crystal	space group	functional	magnetic moment [μB per atom]
Mo₅P₆	Pm	r2SCAN	0.0